Calculated properties

r2SCAN meta-GGA predicts that C54 titanium digermanide(1 3 1) surface has a work function Φ of 4.32 eV.
r2SCAN meta-GGA gives alpha-gallium arsenate a theoretical E_gap of 4.13 eV.
r²SCAN+rVV10 gives Tl2HgSnS4 (space group I-42m) a volume of 25.5 Å^3/atom.
r2SCAN meta-GGA predicts that TbRhIn (space group P-62m) (remark: 4f moments left out) has a magnetization M of 0.00 μB/atom.
r²SCAN+rVV10 gives Lu2Te3 (space group R-3) a magnetization M of 0.00 μB/atom.
r2SCAN meta-GGA gives YOBr (space group R-3m) a volume of 21.6 Å^3/atom.
r2SCAN meta-GGA gives K2PtS2 (space group Immm, no. 71) a magnetization M of 0.00 μB/atom.
VASP (PBEsol) gives the (10-11) twin boundary in Ru with co-segregated Be and Si an interfacial separation energy of 5.67 J/m2, a grain-boundary embrittlement energy E_emb of 0.474 eV per solute and a grain boundary expansion of 0.798 Å.
r2SCAN meta-GGA predicts that ZnIr2Se4 (space group C2/m) has a volume of 19.6 Å^3/atom.
r²SCAN+rVV10 gives TlLaI4 (space group C2/m) a magnetization M of 0.00 μB/atom.
r2SCAN meta-GGA gives H in an interstitial position in Pt2Si2Y (space group P4/nmm, no. 129) an interstitial hydrogen binding energy of -0.55 eV, a relaxation volume of one H interstitial of 2.2 Å3 and a net cell magnetic moment change ΔM for one added H atom of 0.00 μ_B.
r2SCAN meta-GGA predicts that As2Cs3O7Y (space group P3m1, no. 156) has a theoretical E_gap of 4.30 eV.
HSE06 hybrid DFT gives Cl2ILiO2 (space group Cmcm, no. 63) a theoretical smallest valence-to-conduction band separation at the same k-point of 3.57 eV.
r2SCAN meta-GGA gives MgN2Ti (space group R-3m, no. 166) a ΔEf of -1.56 eV per atom.
r2SCAN meta-GGA gives YAcAl2O6 (space group R32) a theoretical E_gap of 4.94 eV.
r2SCAN meta-GGA predicts that ZrAl3-type MgPd3 has a ΔEf of -0.47 eV per atom.